First-principles data

When PtCuZn₂ (111) (I4/mmm, no. 139) is calculated with r2SCAN+rVV10, the work function Φ is 4.61 eV.

We ran an optimally tuned hybrid (PBE-based) on SbB₅As₄O₂₀ (I4̄, no. 82) and found that its tuned fraction of short-range exact exchange is 30.8 % and its Wannier spread Ω of the orbital used for tuning is 1.69 Å².

When ordered Ti₃In₀.₅Ga₀.₅ (Fm3̄m, no. 225) is calculated with r2SCAN meta-GGA, the calculated bandgap energy is 0.00 eV.

We ran r2SCAN meta-GGA on K2Zn13S14 (P-4m2) and found that its magnetic moment is 0.00 Bohr magnetons per atom.

When CrB-type yttrium monosilicide is calculated with r2SCAN meta-GGA, the G is 70 GPa and the Young modulus is 168 GPa.

When Li2CaS2 (P-3m1) is calculated with r2SCAN+rVV10, the crystallographic density D_x is 2.14 g/cm³, the formation energy ΔE_cp relative to the most competing phases is 5 meV atom⁻¹ and the cohesive energy (E_coh) is 4.22 eV/atom.

We ran r2SCAN meta-GGA on the (010) surface of Ca15Ti15Tc2O48 (P1) (remark: may be polar) and found that its surface energy is 1.13 J m-2.

We ran HSE06 hybrid DFT on MgNiTi3SnO10 (P-1) and found that its calculated bandgap energy is 4.12 eV.

When Rh4Zr3Te4 (P-43m) is calculated with r2SCAN+rVV10, the magnetic moment is 0.00 Bohr magnetons per atom.

We ran r2SCAN+rVV10 on Tl₂CuVSe₄ (C222₁, no. 20) and found that its crystallographic density D_x is 6.78 g/cm³ and its cohesive energy (E_coh) is 3.66 eV/atom.

When HfZr3Fe6Al2 (Cm) is calculated with r2SCAN meta-GGA, the average vacancy-set energy is 2.41 eV.

We ran r2SCAN meta-GGA on CaCoPt4AuSn (Pmmn) and found that its crystallographic density D_x is 14.76 g/cm³, its formation energy ΔE_cp relative to the most competing phases is 142 meV atom⁻¹, its cohesive energy (E_coh) is 4.96 eV/atom and its density of states at the Fermi energy is 0.34 per eV per atom.